- La2Rh3Sn5 in Ibam, (110) facet, RhSn termination above 2 Sn and, on the other side, La termination above Rh: r²SCAN mean surface energy 1.20 J/m², mean tensile surface stress averaged over directions 1.7 N/m
- antiperovskite Ti3AlC, (111) facet, half a layer of C termination above Ti3Al: r²SCAN work function 4.69 eV
- Cs2Ac2ZrSe6 in C2/m, fluorine incorporated on the selenium sublattice (F_Se), 8j site at (0.21, 0.15, 0.69): r2SCAN+rVV10 with HSE06 band edges (remark: further charges may be stable) zero phonon line (hole capture at charge 0) 2.32 eV, relaxation energy (hole capture at charge 0) 0.47 eV, mean phonon energy (hole capture at charge 0) 20 meV, lower bound on the Huang Rhys factor (hole capture at charge 0) 23.7, classical barrier to nonradiative capture (hole capture at charge 0) 1.78 eV, emission peak if radiative (hole capture at charge 0) 1.84 eV
- C20H4F10O6 in P2_1/c: r2SCAN+rVV10 with HSE06 band edges (remark: only lower bounds) p type limit above valence band 0.90 eV, n type limit below conduction band 2.45 eV
- thortveitite-type lutetium pyrosilicate, (111) facet, O termination above LuO: r²SCAN outer atoms move out from slab middle (O) -0.25 Å
- TiCo2B4 in Immm, (011) surface, ending in Co over B and, on the other side, ending in Ti over Co: r²SCAN mean surface energy 3.73 J/m², mean tensile surface stress averaged over directions 1.3 N/m
- CaZn2Sb2 in P-3m1, lithium incorporated on the zinc sublattice (Li_Zn): r2SCAN+rVV10 with HSE06 band edges (remark: Its formation energy is below zero at every Fermi level, so either the crystal takes up this defect in bulk, or a competing phase that would limit it isn't listed) transition level above valence band (0/-1) 0.01 eV, transition level below conduction band (0/-1) 0.49 eV
- Na4Ge2Se5 in P-1, (001) facet, half a layer of Na termination above Se, from the bulk band edges: r2SCAN+rVV10 electron affinity 2.61 eV
- Aurivillius-phase calcium bismuth tantalate in Cmc2_1, dysprosium incorporated on the calcium sublattice (Dy_Ca): HSE06 (remark: further charges may be stable; 4f levels left out) transition level above valence band (+1/0) 4.25 eV, transition level below conduction band (+1/0) 0.00 eV
- Co2PdNb4Se12 in C2/m, (40-1) facet, half a layer of Se termination above Se (out of PdSe2), Se, Co, Nb, Nb, Se, 2 Se, Se, PdSe (out of PdSe2), Se, half a layer of Se and Se: r2SCAN+rVV10 tensile surface stress averaged over directions 0.1 N/m
- barium borophosphate in P3_121, (10-10) facet, half a layer of O termination above half a layer of O and BaP: r²SCAN surface energy 0.55 J/m2
- PbFCl-type neodymium oxychloride, interstitial oxygen (O_i): r2SCAN with HSE06 band edges (remark: 4f levels left out) transition level above valence band (+2/0) 0.70 eV, transition level below conduction band (+2/0) 5.37 eV, transition level above valence band (0/-1) 3.17 eV, transition level below conduction band (0/-1) 2.90 eV, transition level above valence band (-1/-2) 3.38 eV, transition level below conduction band (-1/-2) 2.68 eV
- Mo(Se0.6365Te0.3635)2 in R3m, random solid solution: r2SCAN+rVV10 mixing energy 14.0 meV/atom, interaction parameter 0.091 eV per shared site, density 7.03 g/cm³, volume above Vegard's law 1.5 %
- Fe2P2O7 in P-1, (001) surface, ending in 2 O over Fe: r2SCAN+U calculated gap at face 3.16 eV
- α-strontium phosphate in R-3m: r2SCAN with HSE06 band edges (remark: only lower bounds) p type limit above valence band 1.01 eV, n type limit below conduction band 2.21 eV
- Ni3Sn4 in C2/m, dilute limit of Cu doping: r²SCAN (remark: it replaces Ni) heat of solution at saturation 0.14 eV, change of volume 3.2 Å³ per solute atom
- corundum (aluminum oxide), vacancy-silicon pair (V_O–Si_Al): HSE06 (remark: Si_Al–v_O can rearrange into a lower defect; some electrons of Si_Al(-2) may be the host's own) binding energy (positive if they attract) (Si_Al(-2) + v_O(0) → Si_Al–v_O(-2)) 2.61 eV
- AgGaSiS4 in I-4, interstitial H, in the growth that favours it most: r2SCAN with HSE06 band edges formation energy with Fermi level at valence band top (charge +1) -0.10 eV, formation energy with Fermi level at valence band top (charge -1) 4.30 eV
- Nb2AuSn in I4/mmm, (101) facet, half a layer of Sn termination above Nb: r²SCAN outer atoms move out from slab middle (Sn) -0.04 Å
- CoMnV4O12 in P1, (01-1) facet, 2 O termination above CoV2, from the bulk band edges: r2SCAN+U electron affinity 5.80 eV
- sulvanite-type copper niobium selenide, (110) facet, half a layer of Cu2Se2 termination above CuNbSe2: r²SCAN outer atoms move out from slab middle (Cu) -0.36 Å, outer atoms move out from slab middle (Se) 0.02 Å
- La4RuAu3 in Pm, (010) facet, La2RuAu termination above La2Au2: r²SCAN work function 2.80 eV
- iridium disulfide in Pnma, iridium vacancy (V_Ir), Wyckoff site 4c, atomic coordinates 0.3, 0.25, 0.06: r2SCAN with HSE06 band edges (remark: further charges may be stable) zero phonon line (hole capture at charge -2) 0.87 eV, relaxation energy (hole capture at charge -2) 0.05 eV, emission peak if radiative (hole capture at charge -2) 0.82 eV, emission width at 300 K (hole capture at charge -2) 0.12 eV
- C8H13CdCl2N5O4 in P-1, chlorine vacancy (V_Cl), crystallographic site 2i, (x, y, z) = (0.49, 0.65, 0.1): r2SCAN+rVV10 with HSE06 band edges transition level above valence band (+1/-1) 2.91 eV, transition level below conduction band (+1/-1) 1.54 eV
- Rb8ZrMo6O24 in C2/m, (010) surface, ending in 2 O over Rb2O2: r²SCAN surface energy 0.26 J/m2
- Zn5SeS4 in I-4m2, (100) facet, Zn5SeS4 termination above Zn5SeS4, from the bulk band edges: HSE06 ionization energy 6.58 eV
- double perovskite Sr2NdTaO6, strontium vacancy (V_Sr): r2SCAN with HSE06 band edges unpaired electrons (charge +1) 1, unpaired electrons (charge 0) 0.00, unpaired electrons (charge -1) 1, unpaired electrons (charge -2) 0.00
- Cu2SiSe2S in Cmc21, (110) surface, ending in SiSeS over Cu: r²SCAN outer atoms move out from slab middle (Si) -0.73 Å, outer atoms move out from slab middle (Se) 0.21 Å, outer atoms move out from slab middle (S) 0.05 Å
- AgCd2AlTe4 in I-42m, Cd vacancy: r2SCAN+rVV10 with HSE06 band edges (remark: further charges may be stable) unpaired electrons (charge 0) 0.00, unpaired electrons (charge -1) 1, unpaired electrons (charge -2) 0.00
- BeZnSi2P4 in I-4, (101) facet, half a layer of Zn termination above P: r²SCAN work function 4.84 eV
- Sr3Pd2Sn4 in C2/m, (001) surface, ending in Sn over Sr and, on the other side, ending in Pd over Sn: r²SCAN mean surface energy 0.63 J/m², mean tensile surface stress averaged over directions 0.5 N/m
- HfSiO4 in I41/amd, vacancy of Hf next to a vacancy of O: HSE06 (remark: the host may rearrange around v_Hf–v_O(+3); v_Hf–v_O(+3) may not be converged; shallow levels aren't counted) highest stable charge 3 e